DFT results

- the reaction CHC(C)CC* → CCCC* + CH* on Al/Ru-terminated RuAl(110): rev-vdW-DF2 breaking C–C bond length in the transition state 1.94 Å, magnitude of the TS imaginary frequency with the slab atoms held fixed 490 1/cm, net Bader charge on the adsorbate in the activated complex -2.35 e, ZPE difference between transition state and initial state -0.06 eV